First-principles data

crystal	space group	method	bulk modulus [GPa]
Ti$_3$Sn	Pm$\bar{3}$m	PET-OMat-S (machine-learned potential)	95
Fe$_6$Al$_2$C	P4/mmm	MACE-MPA-0 (machine-learned potential)	200
TaHfSe$_4$	P$\bar{6}$m2	PBE+D3(BJ)	46
CaHgFe4O8	R3m	PET-OMat-S (machine-learned potential)	123
CuCrWS$_4$	P2/m	MACE-MPA-0 (machine-learned potential)	48
Ti2RuFe	P4/mmm	MACE-MPA-0 (machine-learned potential)	192
HfSi$_5$N$_8$	I$\bar{4}$	PET-MAD-S 1.6 (machine-learned potential)	239
MnFeCo$_3$Ni$_3$	R$\bar{3}$m	MEAM (force field)	204